CaMg$_5$Sn$_6$, (010)-oriented slab, film thickness ca. 14 Å, Miller indices {110} referred to the underlying tetragonal lattice
functional: DFT (PBEsol)
work function: 3.81 eV